Calculated properties

hexagonal FeGa2Al6 (No. 189), ↑↑↓ spin order; r²SCAN; N(E) within ~0.4 eV of EF: 0.286 states/eV per atom; spin polarization ratio near the Fermi energy: 0.53 %; largest on-site spin moment: 0.893 μ_B
HfW4Se10 (P-3m1); vdW-DF-C09; N(E) within ~0.4 eV of EF: 0.464 states/eV per atom
monoclinic Ru2MoAl7Co (No. 8); r2SCAN+rVV10; N(E) within ~0.4 eV of EF: 0.317 states/eV per atom; spin polarization ratio near the Fermi energy: -22.73 %; largest on-site spin moment: 1.602 μ_B
orthorhombic Fe3Pt2PdNi6 (No. 25); HSE06; N(E) within ~0.4 eV of EF: 0.243 states/eV per atom; spin polarization ratio near the Fermi energy: -18.55 %; largest on-site spin moment: 3.635 μ_B